Calculated properties

r²SCAN+rVV10 predicts that Ag_1 on Pt(100) has an adatom–surface-atom exchange energy of 0.432 eV.

r²SCAN+rVV10 gives a single Co adatom on Ta(110) with Ge in a quarter of its top layer (remark: the adatom is metastable, as it's lower once it enters or rearranges the surface; the clean slab's structure differs between functionals; the added element's arrangement is assumed) an adatom–surface-atom exchange energy of -0.489 eV.

r²SCAN+rVV10 gives In_1 on Au(111) an adatom–surface-atom exchange energy of 0.373 eV.

PBEsol predicts that a single Mo adatom on Cu(100) with W in a quarter of its top layer (remark: a lower site may have been missed; the adatom is metastable, as it's lower once it enters or rearranges the surface; the adatom is partly embedded, or the surface buckles under it; probably depends on the cell's size; the added element's arrangement is assumed) has an adatom–surface-atom exchange energy of 0.209 eV.

RPBE gives a single Al adatom on Ni(100) an adatom–surface-atom exchange energy of -0.238 eV.

RPBE predicts that a single Ta adatom on Fe(100) has an adatom–surface-atom exchange energy of -0.811 eV.

PBEsol gives a single Bi adatom on Pd(100) an adatom–surface-atom exchange energy of 0.793 eV.

PBEsol predicts that a W monomer on a pseudomorphic Ru monolayer supported on W(110) (remark: the adatom is metastable, as it's lower once it enters or rearranges the surface; the clean slab's structure differs between functionals; the added element's arrangement is assumed) has an adatom–surface-atom exchange energy of 0.127 eV.